Simulation summary

Calculations on a (11-20) slab of trigonal FeIr₂ [P-3m1, No. 164] (4.0-Å-thick slab) with PBEsol yield a work function Φ of 4.86 eV.
Calculations on a neutral Sb interstitial in In3Ga3P4Sb2 [P1] (36-atom cell) with LDA yield an electronic density of states near the Fermi level (within about 0.4 eV) of 0.153 states/eV per atom.
Calculations on a (010) slab of orthorhombic ordered Ge₀.₇₅Si₀.₂₅ [Pmm2, No. 25] (H-capped slab of thickness 19.5 Å) with PBEsol yield an E_vac − E_CBM of 3.95 eV.
With HISS, we obtain for a film with its surfaces parallel to the (101) planes of Ta₃WMn₂ (t_film ≈ 12 Å, surface ∥ parent {310}_cubic, outermost Mn → Cr) an electronic density of states near the Fermi level (within about 0.2 eV) of 0.349 states/eV per atom, a degree of spin polarisation around EF of 26.32 % and a maximum local spin moment of 3.589 Bohr magnetons.
With PBEsol, we obtain for a neutral Mo vacancy in a sheet of HfMo2O8 (33-atom cell, from the pure elements) a formation energy E_f of 11.70 eV.
With rVV10, we obtain for a two-dimensional structure of monoclinic ScInS₃ [P2₁/m, No. 11] (2L) an E_vac − E_CBM of 4.87 eV.
Calculations on the point defect W_Sc (13-fold site) in tetragonal Sc₄HfRu [P4/mmm, No. 123] (sublattice concentration 1/16) with r²SCAN yield an electronic density of states near the Fermi level (within about 0.4 eV) of 1.004 states/eV per atom.
With HSE06, we obtain for a (11-20) film of Co2Ni7 (about 8 Å thick ({211} on the underlying cubic axes)) a magnetic moment per atom of 1.07 Bohr magnetons per atom.
Calculations on the point defect Ni_Ag in B11 TiAg (12.5% Ni-doped) with AM05 yield an electronic density of states near the Fermi level (within about 0.4 eV) of 0.639 states/eV per atom.
With v2-sregTM, we obtain for a neutral Sc vacancy (site 3 of 6) in MgSc3N [P1] (30-atom cell) an electronic density of states near the Fermi level (within about 0.4 eV) of 0.952 states/eV per atom.
Calculations on a (100) slab of tetragonal LiAgSO₄ [I-4, No. 82] (5.1-Å-thick slab) with PBEsol yield an E_vac − E_CBM of 3.60 eV.
With PBEsol, we obtain for the point defect Sb_Sn in tetragonal La₄SnSe₃ [I4/mmm, No. 139] (sublattice concentration 1/4) an electronic density of states near the Fermi level (within about 0.4 eV) of 0.514 states/eV per atom.